Computed values

compound  symmetry  method  result
Ba2SeH2  I4/mmm  PET-OMAD-S (machine-learned potential)  C44 13.98 GPa; Poisson's ratio νH in the Hill approximation 0.323; longitudinal wave speed cL in a polycrystal 3.279 km s⁻¹; transverse elastic wave velocity in the polycrystal 1.677 km s⁻¹; Debye temperature from elastic constants 195.9 K
BaAuIn  P-6m2  PET-MAD-S 1.6 (machine-learned potential)  C44 19.75 GPa; Poisson's ratio νH in the Hill approximation 0.338; longitudinal wave speed cL in a polycrystal 2.781 km s⁻¹; transverse elastic wave velocity in the polycrystal 1.375 km s⁻¹; Debye temperature from elastic constants 145.6 K
CdAlBiS  R3m  MACE-MPA-0+D3(BJ) (machine-learned potential)  C44 14.64 GPa; Poisson's ratio νH in the Hill approximation 0.380; longitudinal wave speed cL in a polycrystal 3.680 km s⁻¹; transverse elastic wave velocity in the polycrystal 1.622 km s⁻¹; Debye temperature from elastic constants 179.2 K
Ba2CaSbBr2Cl  P4/mmm  PET-OMAD-S (machine-learned potential)  C44 9.08 GPa; Poisson's ratio νH in the Hill approximation 0.269; longitudinal wave speed cL in a polycrystal 3.488 km s⁻¹; transverse elastic wave velocity in the polycrystal 1.961 km s⁻¹; Debye temperature from elastic constants 191.9 K
Zr2Sn  I4/mmm  PET-OMat-S (machine-learned potential)  C44 74.78 GPa; Poisson's ratio νH in the Hill approximation 0.304
Fr2PI4Br  I4mm  PET-MAD-S 1.6 (machine-learned potential)  C44 7.63 GPa; largest normal-mode wavenumber at the simulation cell's Brillouin-zone center 345.0 cm⁻¹; ΔH_mix relative to Fr2PBr5 (I4mm) and Fr2PI5 (I4mm) -3.011 meV/atom; Poisson's ratio νH in the Hill approximation 0.285; longitudinal wave speed cL in a polycrystal 1.985 km s⁻¹; transverse elastic wave velocity in the polycrystal 1.089 km s⁻¹
ZnAl2SnN4  I-4  MACE-MPA-0+D3(BJ) (machine-learned potential)  C44 130.6 GPa; Poisson's ratio νH in the Hill approximation 0.294; longitudinal wave speed cL in a polycrystal 7.559 km s⁻¹; transverse elastic wave velocity in the polycrystal 4.083 km s⁻¹; Debye temperature from elastic constants 593.7 K
ScNbFe4  F-43m  DFT-PBEsol  C44 94.98 GPa; largest single-site spin moment (m_max) 1.652 μ_B; Poisson's ratio νH in the Hill approximation 0.311; longitudinal wave speed cL in a polycrystal 6.118 km s⁻¹; transverse elastic wave velocity in the polycrystal 3.205 km s⁻¹; Debye temperature from elastic constants 453.5 K